{"compound": "CuK₄O₄", "space_group": "I4/m", "method": "r²SCAN+rVV10", "formation energy [eV/atom]": -1.17}
{"compound": "sulfur dibromide", "space_group": "Cc", "method": "rev-vdW-DF2", "formation energy [eV/atom]": 0.07}
{"compound": "radium azide", "space_group": "C2/m", "method": "DFT-r2SCAN", "formation energy [eV/atom]": -0.17}
{"compound": "2H-TaSe2", "space_group": "P63/mmc", "method": "r²SCAN+rVV10", "formation energy [eV/atom]": -0.93}
{"compound": "SrCaMnSb2", "space_group": "Pna21", "method": "DFT-r2SCAN", "formation energy [eV/atom]": -0.97}
{"compound": "Lu₈B₁₈O₂₇Cl₂₄", "space_group": "R3", "method": "r²SCAN+rVV10", "formation energy [eV/atom]": -2.56}
{"compound": "MnLiCs₂Cl₆", "space_group": "C2/m", "method": "r²SCAN+U+rVV10", "formation energy [eV/atom]": -1.92}
{"compound": "Ni₇Ca₃Si₂", "space_group": "R-3m", "method": "DFT-r2SCAN", "formation energy [eV/atom]": -0.38}
{"compound": "FeRb₃O₂", "space_group": "P4₂/mnm", "method": "DFT-r2SCAN", "formation energy [eV/atom]": -1.19}
{"compound": "Cr₅CsTe₂Se₆", "space_group": "C2/m", "method": "DFT-PBE", "formation energy [eV/atom]": -0.57}
{"compound": "MoRbCl₆", "space_group": "Cm", "method": "r²SCAN+U", "formation energy [eV/atom]": -1.27}
{"compound": "BaP₇", "space_group": "P-1", "method": "r²SCAN+rVV10", "formation energy [eV/atom]": -0.38}
{"compound": "FeCs₃F₅", "space_group": "C2/m", "method": "r²SCAN+U", "formation energy [eV/atom]": -2.71}
{"compound": "Li₂RbSbS₄", "space_group": "I-42m", "method": "DFT-r2SCAN", "formation energy [eV/atom]": -1.01}
{"compound": "Si₂NCl₇", "space_group": "P1", "method": "r²SCAN+D4", "formation energy [eV/atom]": -1.17}
{"compound": "Li2MnVO4", "space_group": "P2/m", "method": "r²SCAN+U", "formation energy [eV/atom]": -2.29}
{"compound": "Al₄ZnCo₂", "space_group": "I4/mmm", "method": "DFT-r2SCAN", "formation energy [eV/atom]": -0.20}
{"compound": "YIrSi3", "space_group": "I4mm", "method": "DFT-r2SCAN", "formation energy [eV/atom]": -0.83}
{"compound": "Al₂Sr₃Ge₂", "space_group": "Immm", "method": "DFT-PBE", "formation energy [eV/atom]": -0.51}
{"compound": "orthorhombic nickel germanide", "space_group": "Pnma", "method": "DFT-PBE", "formation energy [eV/atom]": -0.30}
{"compound": "PbSrS₂", "space_group": "P4/mmm", "method": "r²SCAN+rVV10", "formation energy [eV/atom]": -1.59}
{"compound": "Zn₂CdSe₃", "space_group": "Cc", "system": "NSP calculation", "method": "r²SCAN+rVV10", "formation energy [eV/atom]": -0.79}
{"compound": "sodium metaborate", "space_group": "P2₁/c", "lab value": "NaBO2 (R-3c): formation enthalpy -977 kJ/mol (298 K)", "method": "DFT-r2SCAN", "formation energy [eV/atom]": -2.40}
{"compound": "Ba₂AgNaO₄", "space_group": "P4/mmm", "method": "DFT-r2SCAN", "formation energy [eV/atom]": -1.87}
{"compound": "NaMgN", "space_group": "P4/nmm", "method": "r²SCANh", "formation energy [eV/atom]": -0.44}
{"compound": "Fe₂YS₄", "space_group": "P-1", "method": "DFT-r2SCAN", "formation energy [eV/atom]": -1.12}
{"compound": "NaPdIn", "space_group": "Cmcm", "method": "DFT-r2SCAN", "formation energy [eV/atom]": -0.36}
{"compound": "SnNiCo₄Mn₄", "space_group": "R-3m", "method": "DFT-PBE", "formation energy [eV/atom]": -0.03}
{"compound": "InPdY", "space_group": "P-62m", "method": "DFT-PBE", "formation energy [eV/atom]": -0.83}
{"compound": "MoCa₂SrO₆", "space_group": "R3", "method": "DFT-r2SCAN", "formation energy [eV/atom]": -2.91}
{"compound": "NaAlS2", "space_group": "Pna21", "method": "DFT-r2SCAN", "formation energy [eV/atom]": -1.41}
{"compound": "Pd₇Sb", "space_group": "Fm-3m", "method": "DFT-r2SCAN", "formation energy [eV/atom]": -0.23}